Simulation summary

[r²SCAN] RbHgTlCl6 [P312], (11-20) surface, 10.2 Å film (remark: doubtful: it includes the strain energy of another functional's geometry): surface energy = 0.14 J/m2
[r²SCAN] Cd3Zn2Se2Te3 [R3m], (11-20) surface, 8.7 Å film: surface energy = 0.29 J/m2
[HSE06] Co1 Pd1 Zr4 [P4/mcc, no. 124], (101) surface, 4.1 Å film (remark: doubtful: it includes the strain energy of another functional's geometry): surface energy = 1.74 J/m2
[MACE-MPA-0 (machine-learned potential)] Au2 Ga2 Hf1 La1 [P-6m2, no. 187], (11-20) surface, 6.7 Å film: surface energy = 1.14 J/m2